According to r2SCAN, orthorhombic ditungsten carbide has a mass that the first step takes up as Ni of 46.4 %.
According to r2SCAN, Al5WO9 in P-3 has a mass that the first step takes up as Ni of 15.2 %.